We ran r2SCAN+SOC on hexagonal Ca-Pt compound CaPt2(10-10) surface in P63/mmc, No. 194 (thickness t = 4.6 Å) (remark: doubtful: it includes the strain energy of another functional's geometry) and found that its surface energy per unit area is 1.4 J m-2.
When cubic Cs3CoH6 (cesium cobalt hydride) in Fm-3m, No. 225 is calculated with GGA-PBEsol, the lowest zone-center optical phonon frequency (negative if imaginary) is 64.35 cm^-1, the orientationally averaged electronic relative permittivity εr,∞ is 4.270, the long-wavelength index of refraction (isotropic average) is 2.067 and the signed birefringence (nε − nω) is 0.000.
We ran r²SCAN on cadmium incorporated on the silver sublattice (CdAg) in cubic Ag-Sn compound Ag3Sn in Pm-3m, No. 221 (1-in-24 replacement) and found that its cell length a is 4.239 Å, its average distance from the impurity site to the 12 nearest atoms is 3.024 Å and its ΔV/V (per-atom volumes) is 0.904 %.
We ran HSE03 on monoclinic As1 P3 Si2 Zn2 in C2, No. 5 and found that its theoretical largest eigenvalue gap in the neighborhood of the Fermi level is 1.730 eV and its theoretical ε(lowest unoccupied) − ε(highest occupied) is 1.730 eV.
When a neutral platinum-on-cobalt antisite defect (PtCo) in tetragonal Fe-Co-Pt-Ni compound FeCo2PtNi4 in P4mm, No. 99 (32-atom supercell) is calculated with GGA-PBEsol, the density of states N(E) averaged over approximately EF ± 0.4 eV is 1.087 states/eV per atom, the spin polarisation in the vicinity of the Fermi level is -45.40 %, the total spin moment per cell is 34.37 Bohr magnetons and the maximum atom-resolved spin moment is 2.745 Bohr magnetons.
We ran GGA-PBEsol on a neutral copper interstitial (Cu_i) in hexagonal O4 Si1 Ti1 in P63mc, No. 186 (36-atom supercell, elemental reference states) and found that its E_form is 3.6 eV.
We ran mBEEF on arsenic incorporated on the magnesium sublattice (AsMg) in calcium titanate-type MgAl2O4 (1-in-6 replacement) and found that its total spin moment per cell is 0.998 Bohr magnetons and its maximum atom-resolved spin moment is 0.479 Bohr magnetons.
When cubic Mn-Ir-Co-Al compound MnIrCoAl in F-43m, No. 216 is calculated with r²SCAN, the bulk elastic modulus is 204 GPa.
We ran HSE06+D3(BJ) on monoclinic TaSn3S8 (tantalum tin sulfide) in C2/m, No. 12 and found that its density of states N(E) averaged over approximately EF ± 0.4 eV is 0.123 states/eV per atom.
When tetragonal Ti-V-Ga compound Ti4VGa5(110) surface in P4/mmm, No. 123 (thickness t = 7.7 Å) is calculated with SG4 (remark: doubtful: it includes the strain energy of another functional's geometry), the surface energy per unit area is 1.7 J m-2.
We ran GGA-PBEsol on tetragonal Ti-Ta-Ru-Al compound TiTa2Ru4Al(110) surface in P4/mmm, No. 123 (thickness t = 6.6 Å) and found that its density of states N(E) averaged over approximately EF ± 0.2 eV is 0.707 states/eV per atom.
We ran WC on orthorhombic Pd-Al compound Pd2Al(100) surface in Pnma, No. 62 (thickness t = 8.1 Å) and found that its work function is 4.2 eV.
When nickel incorporated on the cobalt sublattice (Ni_Co) (site 1 of 8) in monoclinic NbVCo2Ge2 (niobium vanadium cobalt germanide) in Pm, No. 6 (1-in-16 replacement) is calculated with r²SCAN, the cell length a is 7.888 Å, the b is 3.944 Å, the unit-cell edge length c is 11.83 Å, the average distance from the impurity site to the 8 nearest atoms is 2.447 Å and the ΔV/V (per-atom volumes) is 0.145 %.
We ran r2SCAN+SOC on orthorhombic Sr-Ag-Zn-In compound SrAgZn2In(100) surface in Imm2, No. 44 (thickness t = 6.5 Å) (remark: doubtful: it includes the strain energy of another functional's geometry) and found that its surface energy per unit area is 0.8 J m-2.
We ran r²SCAN on Zr8Ni3Au in C222 and found that its density of states N(E) averaged over approximately EF ± 0.4 eV is 1.099 states/eV per atom.
When Ti5Ge in Cmmm is calculated with GGA-PBEsol, the volume per atom is 16 Å³ per atom.